Simulation summary

formula  space group  system  method  remark  result
Sr<sub>4</sub>Zn(1 0 1) surface  No. 87  7.5 Å thick film  PBEsol  -  density of states within about 0.2 eV of the Fermi level 1.252 states/eV per atom
AgCu<sub>7</sub>(1 0 0) surface  No. 139  7.3 Å thick film  HSE06  doubtful: it includes the strain energy of another functional's geometry  surface energy 1.3 J/m²
CuIn<sub>2</sub>Sn<sub>2</sub>  No. 15  neutral Cu vacancy (V<sub>Cu</sub>), pure-element reservoirs, 30-atom supercell  rev-vdW-DF2  doubtful: it includes the strain energy of another functional's geometry  formation energy 0.1 eV
Ta<sub>2</sub>TiMo<sub>5</sub>  No. 69  -  EAM (force field)  -  volume 16 Å³ per atom
TaNb<sub>5</sub>P<sub>6</sub>  No. 5  neutral P vacancy (V<sub>P</sub>) (site 2 of 4), supercell of 36 atoms  HSE06  -  calculated gap between filled and empty levels 0.000 eV
BaIr2As2  I4/mmm  (100) surface, 8.1 Å film  HSE06  -  work function 3.6 eV
LaFe<sub>2</sub>PN  No. 63  -  SevenNet-l3i5 (machine-learned potential)  -  shear modulus (Hill average) 61.10 GPa; Young's modulus (Hill average) 158.5 GPa; Poisson's ratio (Hill average) 0.297; longitudinal speed of sound in a polycrystal 5.453 km/s; transverse speed of sound in a polycrystal 2.928 km/s; elastic Debye temperature 406.1 K
Zn3PBrI2  Pm  Ge substituting for P, 1 in 4  LDA  -  calculated widest gap near the Fermi level 0.901 eV; calculated gap between filled and empty levels 0.000 eV